## baddeleyite (zirconia), substitutional Nb on the Zr site, 12.5% Nb-doped
DFT (PBE) results
cell spin magnetic moment: 1 μB